DFT results

Cs2TiTeO6 in Fm-3m by DFT (PBEsol) (remark: doubtful: two programs disagree under PBEsol) => n at 589 nm 3.047, n at 193 nm 2.371, extinction coefficient at 193 nm 1.120
B5N3As2 in Imm2, lattice fixed to that of B5N3P2 by DFT (PBEsol) (remark: doubtful) => n at 589 nm 2.812